First-principles data

Cl2 adsorbed on a free monolayer of MoS2, with one top S in 16 missing, coverage 0.72 per nm², intact / RPBE-D3//r2SCAN+rVV10 (remark: not checked against measurements; at best metastable, as a reacted form is lower in r2SCAN+rVV10) / adsorption energy (negative if bound) -0.23 eV
HBr adsorbed on amorphous HfO₂ (F: 6.7 nm⁻²), associative (non-dissociative) adsorption at 0.84 nm⁻² / ωB97M-V//r2SCAN+rVV10 (remark: not checked against measurements; one small patch, and a learned potential made the glass; the surface is metastable, as it has a lower form; at best metastable, as a reacted form is lower in r2SCAN+rVV10; a bond of the surface opens) / adsorption energy (negative if bound) -0.47 eV